Calculated properties

Calculations on CaAg2SiSe4(100) surface (#23) (7.0 Å film) with HISS (remark: doubtful: the cells may differ in a second way, such as a distortion that only some of them made, so their differences needn't come from the stated change) yield a theoretical Eg^dir of 2.455 eV.

Calculations on the (100) surface of Pb3SnSe4 (I4/mmm) (6.1 Å film) with HISS yield a theoretical Eg^dir of 1.828 eV.

With rVV10, we obtain for a 2D sheet of Nb2Mo2O11 (#166) (1 layer) a theoretical Eg^dir of 2.285 eV.

With HSE06 hybrid DFT, we obtain for CaZnSbH(11-20) surface (#160) (4.3 Å film) a theoretical Eg^dir of 2.437 eV.